Formula, Space group, System, Functional, Remark, Result
FeNiB2, "Pmn21, no. 31", "S substituting for B (S_B) (next to 2 B, 3 Fe and 4 Ni), 1 in 16", PBE, -, electronic density of states near the Fermi level (within about 0.4 eV) 0.515 states/eV per atom
CoMnCTe, "Pmn21, no. 31", "N substituting for C (N_C), 1 in 8", PBEsol, -, electronic density of states near the Fermi level (within about 0.4 eV) 0.618 states/eV per atom; DOS spin polarization near E_F -12.29 %; total spin moment per cell 17.67 Bohr magnetons; largest on-site spin moment 2.029 Bohr magnetons
Ta3Pb, "Pm-3n, no. 223", -, PBEsol, doubtful, electronic density of states near the Fermi level (within about 0.4 eV) 0.883 states/eV per atom
Ti2HfCN2, I4/mmm, -, PBE, -, electronic density of states near the Fermi level (within about 0.4 eV) 0.369 states/eV per atom
ordered PdSe1.5S0.5, "Pc, no. 7", -, r²SCAN, doubtful, electronic density of states near the Fermi level (within about 0.4 eV) 0.184 states/eV per atom
Pt3Au, "Cmmm, no. 65", "Ag substituting for Pt (Ag_Pt) (next to 2 Au and 10 Pt), 16.7% Ag", WC, -, electronic density of states near the Fermi level (within about 0.4 eV) 0.839 states/eV per atom
MnP-type NiGe, -, "(0 1 0) surface plane, 5.1 Å film", LDA, -, electronic density of states near the Fermi level (within about 0.4 eV) 0.531 states/eV per atom
B2 RuAl, -, "neutral interstitial N atom (N_i), 32-atom cell", PBE, -, electronic density of states near the Fermi level (within about 0.4 eV) 0.673 states/eV per atom
TaMoS3Se, "P3m1, no. 156", "neutral Mo antisite on the Ta site (Mo_Ta), 24-atom cell", vdW-DF-C09, -, electronic density of states near the Fermi level (within about 0.4 eV) 0.298 states/eV per atom
ordered W0.5Mo0.5Si2, "P-1, no. 2", -, rVV10, -, electronic density of states near the Fermi level (within about 0.4 eV) 0.133 states/eV per atom
Hf2S2SeTe, "Pm, no. 6", -, rev-vdW-DF2, -, electronic density of states near the Fermi level (within about 0.4 eV) 0.165 states/eV per atom
Nb2Mo2S3Se2Te3, Pm, -, SCAN, -, electronic density of states near the Fermi level (within about 0.4 eV) 0.395 states/eV per atom
Sr2CuO4, "I4/mmm, no. 139", "N substituting for O (N_O) (next to 1 Cu), 1 in 20", AM05, -, electronic density of states near the Fermi level (within about 0.4 eV) 0.480 states/eV per atom
Ti3Se4, "P63/m, no. 176", "neutral Se vacancy (V_Se) (6-fold site), 28-atom cell", GFN1-xTB (tight binding), doubtful: it relaxed to a cell whose proportions differ from the given one's by over 8%, electronic density of states near the Fermi level (within about 0.4 eV) 2.434 states/eV per atom
rock-salt NbC, Fm-3m, "Mo substituting for Nb, 1 in 16", LDA, -, electronic density of states near the Fermi level (within about 0.4 eV) 0.382 states/eV per atom
δ-WN, P-6m2, -, r²SCAN, -, electronic density of states near the Fermi level (within about 0.4 eV) 0.492 states/eV per atom
Ge5Sn, "P3m1, no. 156", "neutral Ge vacancy (V_Ge) (site 4 of 5), 24-atom cell", SCAN, -, electronic density of states near the Fermi level (within about 0.4 eV) 0.226 states/eV per atom
Pt2Ni2SiGe3, "Pm, no. 6", "Pb substituting for Pt (Pb_Pt) (next to 5 Ge, 4 Ni and 1 Si), 1 in 8", PBEsol, -, electronic density of states near the Fermi level (within about 0.4 eV) 0.386 states/eV per atom
delta3-MoN, -, "neutral Mo vacancy (V_Mo) (site 1 of 2), 32-atom cell", PBEsol, -, electronic density of states near the Fermi level (within about 0.4 eV) 0.429 states/eV per atom
Li5Al4, "C2/m, no. 12", "Pb substituting for Al (Pb_Al) (next to 3 Al and 11 Li), 1 in 32", r2SCAN+rVV10, -, electronic density of states near the Fermi level (within about 0.4 eV) 0.143 states/eV per atom
TaNbCN, "P3m1, no. 156", "O substituting for N (O_N), under -0.5% of biaxial strain in the (0001) plane, 11.1% O", r²SCAN, -, electronic density of states near the Fermi level (within about 0.4 eV) 0.369 states/eV per atom
Mo3ReS4Te4, Pm, -, PBEsol, -, electronic density of states near the Fermi level (within about 0.4 eV) 0.250 states/eV per atom
Pt5TlSi, P4/mmm, "neutral Pt interstitial, under +2.25% of biaxial strain in the (001) plane (on the ordered crystal's own axes), 28-atom cell", PBEsol, -, electronic density of states near the Fermi level (within about 0.4 eV) 0.458 states/eV per atom
TiSiGe, "C2/m, no. 12", -, PBEsol, -, electronic density of states near the Fermi level (within about 0.4 eV) 0.331 states/eV per atom